First-principles data

Cr3Mn3P2 (C2) by PBE => magnetic moment 0.0 μ_B/atom